First-principles data

- NbInN$_2$ (niobium indium nitride) (P4/mmm): r2SCAN (remark: doubtful: it includes the strain energy of another functional's geometry) energy of mixing from InN and NbN in the Fm-3m structure 282.4 meV/atom